* 4H-SiC, B–Mg complex (B_Si–Mg_Si), 4H polytype, charge +1, spin 1, on the quasi-cubic site of Si and the quasi-cubic site of Si, about C1 symmetry, nucleus: Si with 4 C at 1.85 to 1.88 Å, 1.85 Å from the atom with the most spin: PBEsol on HSE06 geometries (remark: the isotropic part lacks core polarization) Fermi-contact hyperfine coupling a for silicon-29 8.98 MHz, ²⁹Si dipolar hyperfine coupling T (A∥ = a_iso + 2T) 0.24 MHz
* Si, Mg interstitial (Mg_i), charge +1, spin 1/2, about Td symmetry, nucleus: Si with 4 Si at 2.36 to 2.43 Å and 1 Mg at 2.78 Å, 2.78 Å from the atom with the most spin, mean of 6 alike: PBEsol on HSE06 geometries (remark: probably depends on the cell's size; sensitive to the k-mesh; rough, as it's sensitive to the k-mesh; the isotropic part lacks core polarization) Fermi-contact hyperfine coupling a for silicon-29 -14.0 MHz, ²⁹Si dipolar hyperfine coupling T (A∥ = a_iso + 2T) 0.10 MHz